Compound  Case  Functional  Remark  Increase in s-electron count within the atomic sphere relative to the same atom without the defect
In-Ga-O in the amorphous phase (In:Ga at. ratio 2:1)  Ga atom (with a share of the trapped electrons; neighbours O at 1.83, 1.86 and 1.91 Å; nearest metal In at 2.64 Å; 3.37 Å from the defect) at interstitial H (charge -1; as a hydroxyl; nearest metals In at 2.6 Å, In at 2.8 Å, In at 2.8 Å, In at 2.8 Å and Ga at 2.8 Å)  r2SCAN meta-GGA  a learned potential made the glass; metals trap two of the electrons, and in HSE06 such forms are almost never as stable as charge +1; includes a lasting rearrangement of the glass  0.07
Ga-Zn-O in the amorphous phase (Ga:Zn at. ratio 1:2)  Zn atom (with a share of the trapped electrons; neighbours O at 2.00, 2.13 and 2.19 Å; nearest metal Ga at 2.70 Å; 1.56 Å from the defect) at an O vacancy (charge 0; the missing O was bonded to 1 Ga and 2 Zn; nearest metals Zn at 1.6 Å, Zn at 1.6 Å, Ga at 1.6 Å, Zn at 3.3 Å and Zn at 3.4 Å)  r2SCAN meta-GGA  a learned potential made the glass  0.07
Ga-Zn-O in the amorphous phase (Ga:Zn at. ratio 2:1)  Ga atom (with a share of the trapped electrons; neighbours O at 1.87, 1.92 and 1.93 Å; nearest metal Ga at 2.52 Å; 1.55 Å from the defect) at an O vacancy (charge 0; the missing O was bonded to 2 Ga and 1 Zn; nearest metals Ga at 1.5 Å, Ga at 1.6 Å, Zn at 2.4 Å, Zn at 3.1 Å and Ga at 3.2 Å)  r2SCAN meta-GGA  a learned potential made the glass  0.09
In-Zn-O in the amorphous phase (In:Zn at. ratio 1:1)  Zn atom (with a share of the trapped electrons; neighbours O at 1.95, 1.98 and 2.06 Å; nearest metal In at 2.75 Å; 2.77 Å from the defect) at interstitial H (charge -1; as a hydroxyl; nearest metals Zn at 2.4 Å, Zn at 2.5 Å, Zn at 2.8 Å, Zn at 2.8 Å and Zn at 2.8 Å)  r2SCAN meta-GGA  a learned potential made the glass; it may ionize in a larger cell; metals trap two of the electrons, and in HSE06 such forms are almost never as stable as charge +1  0.05